We ran r²SCAN on Fe3Pd4 (space group I4/mmm) and found that its net magnetization is 1.6 μB per atom. We ran r²SCAN on rhombohedral In10MgO16 (space group No. 160) and found that its bulk modulus K is 138 GPa. We ran HSE06 on CdAlSbTe (space group R3m) and found that its calculated E_g^dir is 1.70 eV, its density is 5.05 g/cm³ and its decomposition energy (negative if stable) is 21 meV/atom. When orthorhombic yttrium fluoride (space group No. 62) is calculated with DD-RSH-CAM with spin-orbit coupling, the calculated band gap E_g is 13.5 eV. We ran HSE06 on LiZnAsO4 (space group Imma) and found that its calculated E_g^dir is 3.94 eV. We ran r2SCAN+U on monoclinic Ge2MnO6Sr (space group No. 15) (remark: without LO-TO splitting) and found that its highest phonon wavenumber at q = 0 (without LO–TO splitting) is 825 cm-1. When tetragonal RhSiZr4 (space group No. 97) (pair: Rh Si) is calculated with PET-MAD, in a cluster expansion on structures that the potential relaxed and DFT didn't (remark: not scaled to DFT), the E_ord (MLIP-CE, scaled to DFT) is -12 meV/atom. We ran r²SCAN on orthorhombic CoSiTa (space group No. 62) and found that its formation energy is -0.7 eV/atom. When rhombohedral tin triphosphide (SnP3) (space group No. 166) is calculated with r2SCAN+rVV10, the net magnetization is 0.0 μB per atom. We ran G0W0@r2SCAN on monoclinic Ag2Ba2HfSe5 (space group No. 12) (start: r²SCAN) and found that its smallest direct quasiparticle gap from G0W0 on top of r2SCAN is 1.52 eV and its ΔE_g (direct minus fundamental, G0W0 from r²SCAN) is 0.34 eV. When La2Ru2Si2C (space group C2/m) is calculated with r²SCAN, the formation energy is -0.8 eV/atom. We ran r2SCAN0 on Mg7Al22O40 (space group Cm) and found that its calculated band gap E_g is 7.0 eV. When CdZnSeS (space group R3m) is calculated with HSE06+D3, the formation energy is -0.7 eV/atom. When Ti8Al4C3O (space group P-3m1) is calculated with r²SCAN, the formation energy is -1.0 eV/atom. When orthorhombic Ca2Cu (space group No. 62) is calculated with r2SCAN, from the Fermi surface, the directionally averaged Drude plasma energy is 3.34 eV. We ran r2SCAN's bands with HSE06's correction to the gap (with spin-orbit coupling) on half-Heusler RhSnTa (temperature: 600, carriers: holes, doping: 19) and found that its calculated band-gap energy (incl. SOC) is 1.52 eV. When β-Ga2O3 (space group C2/m) is calculated with TASK, the calculated E_g,dir^TASK − E_g,fund^TASK is 0.04 eV. When tetragonal Ba2CuO4Sc (space group No. 123) (gap: HSE06, wavelength: 589, thickness: 500) is calculated with r2SCAN with independent particles and HSE06's gap, where absorption reaches 1 per μm (remark: by direct transitions alone, 0.13 eV above the indirect gap), the photon energy at which the absorption coefficient reaches 1 μm⁻¹ is 3.58 eV. We ran r2SCAN with independent particles and HSE06's gap, where absorption reaches 1 per μm on In3AlP4 (space group I-42m) (gap: HSE06, wavelength: 589, thickness: 500) and found that its photon energy at which the absorption coefficient reaches 1 μm⁻¹ is 2.20 eV. We ran r²SCAN on cubic In4S4Sn(111) surface (space group No. 205) and found that its ionization potential (IP) is 5.8 eV. When Ba2HfS4 (space group I4/mmm) is calculated with HSE06, the calculated band gap E_g is 1.6 eV. We ran HSE06 on chalcopyrite-type zinc germanium phosphide and found that its calculated E_g^dir is 2.01 eV. Measurements on it find a smallest direct gap of 2.39 eV (300 K, reflectance spectra). We ran r²SCAN on monoclinic O5Ru2 (space group No. 15) and found that its energy gain of the most stable spin configuration, collinear or otherwise, over ferromagnetic alignment is 105 meV per magnetic atom. When monoclinic BiGdO6Sr2 (space group No. 14) is calculated with r²SCAN (remark: the magnetic order is undecided), the net magnetization is 0.0 μB per atom.